Q: What does r²SCAN give for NaSrLaF$_6$(10$\bar{1}$0) surface (P3) (remark: may be polar)?
A: The surface energy γ is 0.7 J/m^2.

Q: What does r2SCAN+rVV10 give for BaSr$_3$Bi$_2$O(101) surface (I4mm)?
A: The surface energy γ is 0.8 J/m^2.

Task: estimate the r²SCAN result for V$_3$O$_2$Te$_4$(001) surface (C2/m) (remark: perhaps lowered by a distortion).
Answer: surface energy γ 0.3 J/m^2

Task: estimate the r²SCAN result for Y$_2$Ni$_2$In(201) surface (P4/mbm) (nonmagnetic calculation).
Answer: surface energy γ 1.2 J/m^2

Task: estimate the r2SCAN+rVV10 result for MgZnS$_2$(113) surface (P$\bar{4}$m2).
Answer: surface energy γ 0.9 J/m^2

Q: What does r²SCAN give for ZrNbRh$_6$(100) surface (Fm$\bar{3}$m)?
A: The surface energy γ is 2.6 J/m^2.

Task: estimate the r2SCAN+rVV10 result for HgGeS(012) surface (Pmmn).
Answer: surface energy γ 0.3 J/m^2

Q: What does r2SCAN+rVV10 give for LaNiIn$_4$(150) surface (Cmcm) (nonmagnetic calculation)?
A: The surface energy γ is 1.1 J/m^2.

Task: estimate the r2SCAN+rVV10 result for the (101) surface of Cu2BeSnTe4 (I-4).
Answer: surface energy γ 0.6 J/m^2

Task: estimate the r²SCAN result for CaTa$_2$N$_3$(0001) surface (P6$_3$/mcm).
Answer: surface energy γ 2.0 J/m^2

Q: What does r2SCAN+rVV10 give for bismuth oxysulfide(021) surface (Pnnm)?
A: The surface energy γ is 0.7 J/m^2.

Q: What does r²SCAN give for the (110) surface of Ga4SnSb2Te (I-4)?
A: The surface energy γ is 0.6 J/m^2.

Q: What does r²SCAN give for the (100) surface of YCoGa3Ge (Cmcm) (no spin)?
A: The surface energy γ is 1.2 J/m^2.

Task: estimate the r²SCAN result for MnCoAl$_2$(111) surface (I4/mmm).
Answer: surface energy γ 1.9 J/m^2

Task: estimate the r²SCAN result for LaAg$_8$Al$_4$(321) surface (I4/mmm).
Answer: surface energy γ 1.2 J/m^2

Task: estimate the r²SCAN result for the (101) surface of Zr8C2N3 (C2/m).
Answer: surface energy γ 2.1 J/m^2

Q: What does r²SCAN give for CaCu$_5$(21$\bar{3}$1) surface (P6/mmm)?
A: The surface energy γ is 1.4 J/m^2.

Q: What does r2SCAN+rVV10 give for Y$_4$Ga$_2$O$_9$(20$\bar{1}$) surface (P2$_1$/c)?
A: The surface energy γ is 1.4 J/m^2.

Q: What does r²SCAN give for the (112) surface of RhCu2Ga7 (P4/mnc)?
A: The surface energy γ is 0.8 J/m^2.

Task: estimate the r2SCAN+rVV10 result for the (001) surface plane of matlockite (lead chlorofluoride) (P4/nmm).
Answer: surface energy γ 0.3 J/m^2

Task: estimate the r2SCAN+rVV10 result for CsCd$_4$P$_3$(102) surface (P4/mmm).
Answer: surface energy γ 0.5 J/m^2

Task: estimate the r²SCAN result for ZrMoSi(101) surface (Pnma).
Answer: surface energy γ 2.4 J/m^2

Q: What does r2SCAN+rVV10 give for Ag$_2$HgSiS$_4$(230) surface (Pmn2$_1$) (remark: perhaps lowered by a distortion)?
A: The surface energy γ is 0.4 J/m^2.

Task: estimate the r²SCAN result for Ba$_3$SrZn$_2$W$_2$O$_{12}$(0001) surface (R3m) (remark: may be polar).
Answer: surface energy γ 1.6 J/m^2

Task: estimate the r²SCAN result for Mg$_2$In$_7$(2$\bar{1}$$\bar{1}$2) surface (P$\bar{3}$1m).
Answer: surface energy γ 0.4 J/m^2

Task: estimate the r²SCAN result for Hf$_2$ZrN(20$\bar{2}$3) surface (P6$_3$/mmc).
Answer: surface energy γ 2.0 J/m^2

Q: What does r²SCAN give for ReAl(001) surface (P4/nmm)?
A: The surface energy γ is 1.9 J/m^2.

Task: estimate the r²SCAN result for Ca$_3$CdO$_4$(010) surface (Cmmm).
Answer: surface energy γ 0.8 J/m^2

Q: What does r²SCAN give for pentaniobium trisilicide(103) surface (I4/mcm)?
A: The surface energy γ is 2.7 J/m^2.

Q: What does r²SCAN give for PdSnS(100) surface (P2$_1$3)?
A: The surface energy γ is 0.7 J/m^2.

Task: estimate the r²SCAN result for Cu$_{13}$Al$_3$(111) surface (Amm2).
Answer: surface energy γ 1.5 J/m^2

Q: What does r²SCAN give for HZO(010) surface (P2$_1$/c)?
A: The surface energy γ is 1.4 J/m^2.